DFT results

Q: What does PBE give for cubic Na3PS4?
A: The mean electronic relative permittivity is 4.288, the long-wavelength refractive index (mean over directions) is 2.071 and the birefringence (extraordinary less ordinary index) is 0.000.